DFT results

- amorphous InGaZnO4 of low density (5.53 g/cm³), O atom (bonded to 2 Ga and 1 Zn; 2.98 Å from the defect) at interstitial H (charge -1; as a hydroxyl; nearest metals Zn at 2.4 Å, Zn at 2.5 Å, Zn at 2.6 Å, In at 3.3 Å and Ga at 3.4 Å): LAK on r2SCAN geometries (remark: such values missed their lab check; a learned potential made the glass; it may ionize in a larger cell; metals trap two of the electrons, and in HSE06 such forms are almost never as stable as charge +1; includes a lasting rearrangement of the glass) nuclear quadrupole coupling constant C_Q of ¹⁷O 4.23 MHz